DFT results

compound; method; remark; result
TaIr₃/SiGe(001); r2SCAN with HSE06 band edges; this method failed its lab check; "n-type SBH 0.72 eV; p-type SBH 0.31 eV"
R-3c Ni3C(10-14) on Fm-3m Rh2P(110); r2SCAN+rVV10; -; "ideal work of separation 3.66 J/m2; d_min (film–substrate) 2.04 Å; ΔΦ (film relative to the substrate) -0.62 eV"
Pt₂Ga₃/c-BN(110); r²SCAN; -; interface energy E_int 3.73 J/m2
Pt(001) on MgTiO3(0001) (ilmenite structure); r2SCAN+rVV10; -; vertical distance across the interface 2.13 Å
film of largely disordered PtTi on a-HfO₂, with 4.5 O/nm² at the interface; r²SCAN; a learned potential made the glass; Φm of the separated electrode 4.927 eV
Ta/H-terminated diamond(001); r²SCAN; -; interface energy E_int 2.86 J/m2
crystalline HfYN2 on amorphous HfO2 with 2 O/nm² between them; r²SCAN; a learned potential made the glass; "Φm of the separated electrode 4.046 eV; unrelaxed work of separation 3.803 J/m2"
a-Nd₂O₃ on a GaN substrate; dielectric-dependent PBE0; "a learned potential made the glass; 4f levels left out"; calculated insulator bandgap Eg 4.953 eV